{"formula": "HfNb2WN4", "sg": "Pmm2", "case": "+1.5% (001) biaxial strain, out-of-plane dimension fixed", "xc": "PBE", "density of states within about 0.2 eV of the Fermi energy [states/eV per atom]": 0.198}
{"formula": "TaSi3C2Ge2", "sg": "P3m1", "xc": "PBE", "density of states within about 0.2 eV of the Fermi energy [states/eV per atom]": 0.367}
{"formula": "TaWC2", "sg": "P4/mmm", "case": "biaxially strained by +2.4% in the (100) plane", "xc": "r2SCAN", "density of states within about 0.2 eV of the Fermi energy [states/eV per atom]": 0.416, "⟨v_F⟩ [10⁵ m/s]": 8.027, "⟨σ_∥⟩ (tension positive) [GPa]": 14.99}
{"formula": "PdAl2Si2", "sg": "P-3m1", "xc": "PBEsol", "density of states within about 0.2 eV of the Fermi energy [states/eV per atom]": 0.303}
{"formula": "W2AuAl5", "sg": "P4/mmm", "xc": "optB88-vdW", "remark": "doubtful", "density of states within about 0.2 eV of the Fermi energy [states/eV per atom]": 0.194}
{"formula": "TiTaC", "sg": "R3m", "xc": "RPBE", "density of states within about 0.2 eV of the Fermi energy [states/eV per atom]": 0.706, "⟨v_F⟩ [10⁵ m/s]": 3.461}
{"formula": "MnPtGa", "sg": "P6_3/mmc", "case": "biaxially strained by -0.8% in the (0001) plane", "xc": "PBE", "density of states within about 0.2 eV of the Fermi energy [states/eV per atom]": 0.525, "spin polarisation in the vicinity of the Fermi level [%]": -33.46, "highest spin moment of any atom [Bohr magnetons]": 3.191}
{"formula": "LaYTe6", "case": "ultrathin sheet, under an in-plane biaxial strain of +3%", "xc": "WC", "remark": "doubtful", "density of states within about 0.2 eV of the Fermi energy [states/eV per atom]": 0.328}
{"formula": "B32 NaTl", "xc": "PBEsol", "density of states within about 0.2 eV of the Fermi energy [states/eV per atom]": 0.405, "⟨v_F⟩ [10⁵ m/s]": 6.659}
{"formula": "Sn2CSi", "sg": "R3m", "case": "biaxially strained by +1% in the (0001) plane", "xc": "PBE", "density of states within about 0.2 eV of the Fermi energy [states/eV per atom]": 0.195, "⟨v_F⟩ [10⁵ m/s]": 3.748, "total energy per atom referenced to zero strain [meV atom⁻¹]": 1.653, "⟨σ_∥⟩ (tension positive) [GPa]": 1.410}
{"formula": "MnZnSe2", "sg": "P-3m1", "xc": "PBE", "density of states within about 0.2 eV of the Fermi energy [states/eV per atom]": 0.151, "⟨v_F⟩ [10⁵ m/s]": 2.700, "spin polarisation in the vicinity of the Fermi level [%]": 4.03, "highest spin moment of any atom [Bohr magnetons]": 4.272}
{"formula": "Mn2Sb2Te5", "sg": "P-3m1", "case": "+3% shear, axes [1-100] and [0001]", "xc": "rev-vdW-DF2", "density of states within about 0.2 eV of the Fermi energy [states/eV per atom]": 0.282, "spin polarisation in the vicinity of the Fermi level [%]": 12.58, "highest spin moment of any atom [Bohr magnetons]": 4.125, "total energy per atom referenced to zero strain [meV atom⁻¹]": 2.120, "shear component of the stress tensor [GPa]": 0.807}
{"formula": "Sr2MoO4", "sg": "I4/mmm", "case": "keeping the Sr2VO4 lattice", "xc": "PBE", "density of states within about 0.2 eV of the Fermi energy [states/eV per atom]": 0.305}
{"formula": "Mn2FeCo", "sg": "P4mm", "xc": "PBE", "density of states within about 0.2 eV of the Fermi energy [states/eV per atom]": 0.948, "⟨v_F⟩ [10⁵ m/s]": 1.898, "spin polarisation in the vicinity of the Fermi level [%]": 55.80, "highest spin moment of any atom [Bohr magnetons]": 2.588}
{"formula": "AlBCS", "sg": "P3m1", "xc": "rev-vdW-DF2", "density of states within about 0.2 eV of the Fermi energy [states/eV per atom]": 0.289, "⟨v_F⟩ [10⁵ m/s]": 6.482}
{"formula": "CoCu3Al5", "sg": "P2/m", "xc": "PW91", "density of states within about 0.2 eV of the Fermi energy [states/eV per atom]": 0.437, "spin polarisation in the vicinity of the Fermi level [%]": -12.46, "highest spin moment of any atom [Bohr magnetons]": 0.564}
{"formula": "Cu2SiP2", "sg": "Pmmm", "case": "under an applied pressure of 20 GPa", "xc": "r2SCAN+rVV10", "density of states within about 0.2 eV of the Fermi energy [states/eV per atom]": 0.289}
{"formula": "Ge3C", "sg": "P3m1", "xc": "rSCAN", "density of states within about 0.2 eV of the Fermi energy [states/eV per atom]": 0.079}
{"formula": "ordered Hf0.5Ti0.5Si2", "sg": "Amm2", "xc": "PW91", "density of states within about 0.2 eV of the Fermi energy [states/eV per atom]": 0.239}
{"formula": "Ta3MoS6", "sg": "R3", "xc": "r2SCAN", "remark": "doubtful: the average over energy may be far from the value at the Fermi level itself, and can even change the other way", "density of states within about 0.2 eV of the Fermi energy [states/eV per atom]": 0.543}
{"formula": "LiZn2", "sg": "P6/mmm", "xc": "PBE", "density of states within about 0.2 eV of the Fermi energy [states/eV per atom]": 0.273, "⟨v_F⟩ [10⁵ m/s]": 10.10}
{"formula": "ordered PbGe0.25Sn0.75", "sg": "P2", "xc": "PBEsol", "density of states within about 0.2 eV of the Fermi energy [states/eV per atom]": 0.199}
{"formula": "TiMoN2", "sg": "P-6m2", "case": "keeping the ZrMoN2 lattice", "xc": "PBEsol", "density of states within about 0.2 eV of the Fermi energy [states/eV per atom]": 0.273, "⟨v_F⟩ [10⁵ m/s]": 1.937}
{"formula": "Bi2RuAlO6", "sg": "R-3", "xc": "PBEsol", "density of states within about 0.2 eV of the Fermi energy [states/eV per atom]": 0.441, "spin polarisation in the vicinity of the Fermi level [%]": -86.33, "highest spin moment of any atom [Bohr magnetons]": 0.718}
{"formula": "Ca2RuNbO6", "sg": "P4/mmm", "case": "under an applied pressure of 1.5 GPa", "xc": "PBEsol", "density of states within about 0.2 eV of the Fermi energy [states/eV per atom]": 0.309, "spin polarisation in the vicinity of the Fermi level [%]": 4.30, "highest spin moment of any atom [Bohr magnetons]": 0.104}
{"formula": "LiPt6Pd", "sg": "P4/mmm", "xc": "rSCAN", "density of states within about 0.2 eV of the Fermi energy [states/eV per atom]": 0.995}
{"formula": "FeNiB2", "sg": "I-4m2", "case": "biaxially strained by +1.2% in the (100) plane", "xc": "vdW-DF-C09", "density of states within about 0.2 eV of the Fermi energy [states/eV per atom]": 0.635, "spin polarisation in the vicinity of the Fermi level [%]": -38.10, "highest spin moment of any atom [Bohr magnetons]": 1.207}
{"formula": "PdNi3Ge2Si2", "sg": "Pm", "case": "+2.4% (100) biaxial strain, out-of-plane dimension fixed", "xc": "r2SCAN", "density of states within about 0.2 eV of the Fermi energy [states/eV per atom]": 0.289}
{"formula": "LaYTi2O6", "sg": "R32", "case": "under an applied pressure of 8 GPa", "xc": "PBE", "density of states within about 0.2 eV of the Fermi energy [states/eV per atom]": 0.411, "spin polarisation in the vicinity of the Fermi level [%]": 63.28, "highest spin moment of any atom [Bohr magnetons]": 0.742}
{"formula": "ordered CdS0.5Se0.5", "sg": "R-3m", "case": "keeping the Sn2SSe lattice", "xc": "PBE", "remark": "doubtful", "density of states within about 0.2 eV of the Fermi energy [states/eV per atom]": 0.130}
{"formula": "InNaSe", "sg": "P4/mmm", "xc": "PBEsol", "density of states within about 0.2 eV of the Fermi energy [states/eV per atom]": 0.338, "⟨v_F⟩ [10⁵ m/s]": 6.430}
{"formula": "TiSSe", "sg": "P-3m1", "case": "keeping the HfSSe lattice", "xc": "rev-vdW-DF2", "density of states within about 0.2 eV of the Fermi energy [states/eV per atom]": 0.321, "modulus of rigidity (Hill average) [GPa]": 16.40, "E_Hill [GPa]": 35.44, "stiffness matrix element C11 [GPa]": 79.16, "stiffness matrix element C12 [GPa]": 6.86, "stiffness matrix element C13 [GPa]": -0.50}